| Formula | Space group | Functional | Mean atomic volume [Å³ per atom] |
|---|---|---|---|
| tetragonal Hf₈Ba₇KN₁₆ | No. 99 | DFT-r2SCAN | 18 |